First-principles data

Within DFT (PBEsol), a neutral vacant fluorine site (VF) in AlF3 in Pm-3m, cubic (32-atom cell) is found to have a largest on-site spin moment of 0.076 μ_B.
Within DFT (PBE), the (100) surface of Mn2GaSi in Pmn21 (3.8 Å film) is found to have a largest on-site spin moment of 2.751 μ_B.
TaMnRuAl in F-43m was studied in BLYP, where its largest on-site spin moment equals 0.731 μ_B.
Within DFT-LDA, spinel Mn2TiO4 in Fd-3m, cubic (remark: not the ground state) is found to have a largest on-site spin moment of 4.622 μ_B. Experiment gives Mn2TiO4 (α, P4122) an ordered moment of 4.8 μB (for Mn, Mn II and Mn III sites, neutron diffraction).
Zn18Te17Cl in R3m, rhombohedral was studied in DFT (PBEsol) (remark: doubtful), where its largest on-site spin moment equals 0.009 μ_B.
Chlorine at the oxygen position (ClO) in beta-LuBO3 (5.56% Cl) was studied in revPBE (remark: doubtful: the cell's symmetry or starting geometry may have kept it from a lower structure), where its largest on-site spin moment equals 0.326 μ_B.
Within RPBE, the (1 1 0) surface of MoCoSi in F-43m, cubic (7.8 Å film) is found to have a largest on-site spin moment of 0.002 μ_B.
The (11-20) surface of NiP2O6 in P-31m, trigonal (9.0 Å film) was studied in r2SCAN meta-GGA (remark: not the ground state), where its largest on-site spin moment equals 1.720 μ_B.
Within HSEsol, the neutral antimony self-interstitial (Sb_i) in Al4Sb3P in P-43m, cubic (32-atom cell) is found to have a largest on-site spin moment of 0.118 μ_B.
Within DFT (PBE), Rb2IrF6 in P-3m1, trigonal is found to have a largest on-site spin moment of 0.492 μ_B.
Within r2SCAN meta-GGA, FeSbO4 in Cmmm, orthorhombic is found to have a largest on-site spin moment of 3.943 μ_B.
Within DFT (PBEsol), a neutral vacant cesium site (VCs) in Cs2AgAlCl6 in Fm-3m, cubic (40-atom cell) is found to have a largest on-site spin moment of 0.109 μ_B.
double perovskite Ba2NaOsO6 was studied in WC, where its largest on-site spin moment equals 0.004 μ_B.
Within RPBE, Hf2TiVO8 in P2/m, monoclinic is found to have a largest on-site spin moment of 0.993 μ_B.
The (0 0 1) surface of rutile MnO2 (5.7 Å film) was studied in PW91 (remark: not the ground state), where its largest on-site spin moment equals 2.726 μ_B.
The (100) surface of TaVO4 in Cmmm (13.1 Å film) was studied in DFT (PBEsol) (remark: doubtful: differences from other cells or methods may come from unequal k-meshes, smearings or other settings), where its largest on-site spin moment equals 1.355 μ_B.
TbVO4 in I4_1/amd, tetragonal was studied in MS2, where its largest on-site spin moment equals 5.837 μ_B.
Ru4CoNiAl6 in Cmmm, orthorhombic was studied in DFT (PBEsol), where its largest on-site spin moment equals 0.352 μ_B.
MnCdV2O7 in C2, monoclinic was studied in optB86b-vdW (remark: not the ground state), where its largest on-site spin moment equals 3.962 μ_B.
CaIrO3 in Cmcm was studied in HSE06 hybrid DFT (remark: doubtful), where its largest on-site spin moment equals 0.481 μ_B.
Within DFT-LDA, an isolated sheet of MnZnCl4 is found to have a largest on-site spin moment of 4.409 μ_B.
A neutral vacant silicon site (VSi) (site 4 of 5) in Sn3Ge4Si5 in P3m1, trigonal (36-atom cell) was studied in r2SCAN+rVV10, where its largest on-site spin moment equals 0.000 μ_B.
Within PW91+U, an isolated sheet of CrSBr in Pmmn, orthorhombic (1 layer) is found to have a largest on-site spin moment of 2.988 μ_B.
Ca2Ti2MnO8 in C2/m, monoclinic was studied in B3LYP, where its largest on-site spin moment equals 2.556 μ_B.